First-principles data

## PbThV2O8 (I-4m2)
HSE06 results
calculated band gap: 3.41 eV

## chalcopyrite MgSnAs2 (I-42d), (110) surface
r2SCAN results
remark: on (110), next to As and Mg
barrier to splitting adsorbed H2 in r2SCAN: 1.09 eV
barrier to splitting gaseous H2 in r2SCAN: 0.982 eV
energy of H2's fragments side by side in r2SCAN: 0.77 eV
transition-state energy for splitting H2 in r2SCAN: 0.98 eV

## BaCoO2 (P3121, trigonal)
r2SCAN results
shear modulus: 31 GPa
Young's modulus: 83 GPa

## YZrMn4Ge4 (P4/mmm, tetragonal)
r2SCAN results
volume: 17.3 Å³/atom

## Be2C (Fm-3m)
r2SCAN+rVV10 results
shear modulus: 244 GPa
Young's modulus: 526 GPa
experimental value: Young's modulus 314.4 GPa (CaF2 type)

## YPt5 (P6/mmm, hexagonal)
r2SCAN results
net magnetic moment: 0.00 μB/atom

## CsYCdSe3(130) surface (Cmcm, orthorhombic)
r2SCAN+rVV10 results
surface energy: 0.44 J/m2

## Mn9Co8CuAl18 (C2/m, monoclinic)
r2SCAN results
net magnetic moment: 0.63 μB/atom

## Ag2Cd3Cl8 (C2/m, monoclinic)
r2SCAN+rVV10 results
formation energy: -1.18 eV/atom

## VBe4(101) surface (I4/mmm, tetragonal)
r2SCAN results
surface energy: 2.47 J/m2

## Ga2GeO5 (Cmcm, orthorhombic)
r2SCAN results
bulk modulus: 208 GPa

## antiperovskite Sc3AlN
r2SCAN results
formation energy: -1.20 eV/atom

## BaGeO3 (P212121)
r2SCAN, averaged at 300 K, over all directions results
mean hole mass: 6.12 mₑ

## Cs2SnS3 (C2/m, monoclinic)
PBE0 results
calculated least direct gap: 4.22 eV
calculated band gap with spin-orbit coupling: 4.21 eV
density: 3.52 g/cm³
energy above competing phases: -35 meV/atom

## V3Co (Pm-3n), (221) surface, no spin
r2SCAN results
surface energy: 3.35 J/m2

## ZnSnBi2(211) surface (I-42d, tetragonal)
RPBE results
remark: relaxed again to a volume 8% larger than its try's
adsorption energy of H by RPBE: 0.287 eV
adsorption energy of CO by RPBE: -0.09 eV
adsorption energy of H less that of CO by RPBE: 0.38 eV